Computed values

A neutral cadmium vacancy (V_Cd) (site 1 of 2) in monoclinic NaCdSbS₃ [C2/c] (24-atom supercell, referenced to the pure elements) was studied in HSE (remark: doubtful: it includes the strain energy of another functional's geometry), where its formation energy equals 3.8 eV.

Within rVV10, a neutral F vacancy in Au4FBr3 [Cmm2] (32-atom cell, from the pure elements) is found to have a formation energy of 2.7 eV.

Within DFT-LDA, a neutral gallium-on-silver antisite (Ga_Ag) in rhombohedral Ag₃GaBi₃S₈ [R-3m] (30-atom supercell, referenced to the pure elements) (remark: doubtful: it includes the strain energy of another functional's geometry) is found to have a formation energy of -1.0 eV.

Within GGA-PBEsol, a neutral H interstitial in Hf5ZrC6 [P-3m1] (36-atom cell, from the pure elements) is found to have a formation energy of 0.6 eV.

Within vdW-DF2, a neutral As vacancy (next to 1 Ga and 3 In) in In5Ga2P4As3 [Cm] (42-atom cell, from the pure elements) (remark: doubtful: it includes the strain energy of another functional's geometry) is found to have a formation energy of 1.1 eV.

Within GGA-PBEsol, a neutral magnesium vacancy (V_Mg) (site 4 of 4) in tetragonal Sr₂Mg₅In₃ [P-4m2] (30-atom supercell, referenced to the pure elements) is found to have a formation energy of 0.5 eV.

A neutral Sn-on-In antisite in InNiSn [F-43m] (24-atom cell, from the pure elements) was studied in HSE (remark: doubtful: it includes the strain energy of another functional's geometry), where its formation energy equals 0.1 eV.

Within PET-OMAD-S (machine-learned potential), neutral interstitial yttrium (Yᵢ) in tetragonal Y₂RuPt₃Ga₄ [P-4m2] (30-atom supercell, referenced to the pure elements) is found to have a formation energy of 2.0 eV.

A neutral germanium-on-silicon antisite (Ge_Si) (site 6 of 6) in monoclinic ordered Sn₀.₁₈₇₅Ge₀.₄₃₇₅Si₀.₃₇₅ [Cm] (48-atom supercell, referenced to the pure elements) was studied in r²SCAN+SOC (remark: doubtful: it includes the strain energy of another functional's geometry), where its formation energy equals -0.1 eV.

A neutral cadmium-on-manganese antisite (Cd_Mn) (6-fold site) in cubic Mn₇CdO₁₂ (40-atom supercell, referenced to the pure elements) was studied in r²SCAN, where its formation energy equals 2.9 eV.

Within GGA-PBEsol, a neutral W-on-Nb antisite (site 1 of 5) in Nb14WZn [P4/mmm] (32-atom cell, from the pure elements) is found to have a formation energy of 0.0 eV.

A neutral Nb vacancy (site 3 of 3) in Nb3MoS7Se [R3m] (36-atom cell, from the pure elements) was studied in HSE (remark: doubtful: it includes the strain energy of another functional's geometry), where its formation energy equals 6.4 eV.

A neutral selenium vacancy (V_Se) (5-fold site) in cubic Ca₆YSe₈ [Fm-3m] (30-atom supercell, referenced to the pure elements) was studied in PET-MAD-S 1.6 (machine-learned potential), where its formation energy equals 1.5 eV.

Within r²SCAN, a neutral O vacancy in CoCNO2H5Cl2 [C2/c] (48-atom cell, from the pure elements) (remark: doubtful: it includes the strain energy of another functional's geometry) is found to have a formation energy of 4.2 eV.

A neutral Sb-on-Al antisite (next to 2 As and 2 Sb) in Al3AsSb2 [I-4m2] (54-atom cell, from the pure elements) was studied in r²SCAN, where its formation energy equals 2.1 eV.

Within WC, a neutral zinc-on-yttrium antisite (Zn_Y) in trigonal Mg₃Y₃AgZn₂ [P31m] (27-atom supercell, referenced to the pure elements) (remark: doubtful: it includes the strain energy of another functional's geometry) is found to have a formation energy of 1.6 eV.